Task: estimate the r²SCAN+U result for ilmenite-type MnSnO3 in R-3 (at 600 K).
Answer: lattice thermal conductivity (a) 4.4 W/(m K), lattice thermal conductivity (b) 4.4 W/(m K) and lattice thermal conductivity (c) 3.2 W/(m K)

Q: What does r2SCAN give for BiMgO₃ in No. 146 (at 600 K)?
A: The lattice thermal conductivity (a) is 2.0 W/(m K), the lattice thermal conductivity (b) is 2.0 W/(m K) and the lattice thermal conductivity (c) is 1.9 W/(m K).

Q: What does r2SCAN give for Pd₃(AsO₄)₂ in No. 2 (at 300 K)?
A: The lattice thermal conductivity (a) is 12 W/(m K), the lattice thermal conductivity (b) is 6.1 W/(m K) and the lattice thermal conductivity (c) is 8.6 W/(m K).

Task: estimate the r²SCAN+U result for tetragonal copper chromite in No. 141 (at 600 K).
Answer: lattice thermal conductivity 3.3 W/(m K), isotopically pure lattice thermal conductivity 3.3 W/(m K), lattice thermal conductivity in 100 nm grains 2.6 W/(m K), lattice thermal diffusivity 0.89 mm²/s, isochoric heat capacity 3.75 MJ/(m³ K) and heat capacity weighted anharmonic linewidth percent of frequency 5.4

Q: What does r2SCAN give for CuIrSiS4 in Imma (at 300 K)?
A: The lattice thermal conductivity is 17 W/(m K), the isotopically pure lattice thermal conductivity is 17 W/(m K), the lattice thermal conductivity in 100 nm grains is 6.9 W/(m K), the lattice thermal diffusivity is 8.1 mm²/s, the isochoric heat capacity is 2.13 MJ/(m³ K) and the heat capacity weighted anharmonic linewidth percent of frequency is 1.1.

Q: What does r²SCAN+rVV10 give for GaGeSe in No. 166 (at 600 K)?
A: The lattice thermal conductivity (a) is 9.2 W/(m K), the lattice thermal conductivity (b) is 9.2 W/(m K) and the lattice thermal conductivity (c) is 1.1 W/(m K).

Task: estimate the r2SCAN result for RbScS₂ in No. 166 (at 600 K).
Answer: lattice thermal conductivity (a) 2.5 W/(m K), lattice thermal conductivity (b) 2.5 W/(m K) and lattice thermal conductivity (c) 1.8 W/(m K)

Q: What does r2SCAN give for Ga₃O₃(PO₄) in No. 160 (at 600 K)?
A: The lattice thermal conductivity (a) is 3.1 W/(m K), the lattice thermal conductivity (b) is 3.1 W/(m K) and the lattice thermal conductivity (c) is 2.7 W/(m K).

Task: estimate the r²SCAN+rVV10 result for AgGaSiSe₄ in No. 82 (at 600 K).
Answer: lattice thermal conductivity (a) 1.1 W/(m K), lattice thermal conductivity (b) 1.1 W/(m K) and lattice thermal conductivity (c) 1.1 W/(m K)

Q: What does r2SCAN give for Sc2S3 in C2/m (at 300 K)?
A: The lattice thermal conductivity (a) is 5.8 W/(m K), the lattice thermal conductivity (b) is 5.4 W/(m K) and the lattice thermal conductivity (c) is 4.8 W/(m K).

Task: estimate the r²SCAN+rVV10 result for KEu2I5 in P21/c (at 300 K).
Answer: lattice thermal conductivity 0.38 W/(m K), isotopically pure lattice thermal conductivity 0.38 W/(m K), lattice thermal conductivity in 100 nm grains 0.34 W/(m K), lattice thermal diffusivity 0.35 mm²/s, isochoric heat capacity 1.06 MJ/(m³ K) and heat capacity weighted anharmonic linewidth percent of frequency 5.9

Task: estimate the r²SCAN+U result for hexagonal FeInO₃ (at 300 K).
Answer: lattice thermal conductivity 21 W/(m K), isotopically pure lattice thermal conductivity 21 W/(m K), lattice thermal conductivity in 100 nm grains 11 W/(m K), lattice thermal diffusivity 7.7 mm²/s, isochoric heat capacity 2.73 MJ/(m³ K) and heat capacity weighted anharmonic linewidth percent of frequency 1.5